Simulation summary

## annealed fcc Rh(100) surface with 14.7 randomly deposited O atoms per nm², mean of 2 samples, 116 Å² surface cell
DFT-r2SCAN results
remark: not checked against measurements
fraction of reflected electrons with conserved in-plane wavevector: 0.61
share of reflected electrons that change band: 0.37

## single Cl atom adsorbed on the fcc Cu(111) surface in each periodic cell, 89 Å² surface cell
DFT-r2SCAN results
remark: not checked against measurements
fraction of reflected electrons with conserved in-plane wavevector: 0.77
share of reflected electrons that change band: 0.00